{"formula": "sodium azide", "sg": "R3̄m", "case": "P = 1.5 GPa", "xc": "r²SCAN", "ΔV/V0 [%]": -4.790}
{"formula": "cadmium metaarsenate", "sg": "P3̄1m", "case": "P = 1.5 GPa", "xc": "PBEsol", "ΔV/V0 [%]": -1.098}